With r2SCAN meta-GGA, we obtain for a chlorine substitutional on oxygen adjacent to a titanium substitutional on gallium in monoclinic Ga2O3 a lowest energy found relative to the nearest pair (charge +2, 3.53 Å apart) of -0.34 eV, a lowest energy found relative to the nearest pair (charge +2, 3.65 Å apart) of -0.39 eV and a lowest energy found relative to the nearest pair (charge +2, 4.4 Å apart) of -0.31 eV.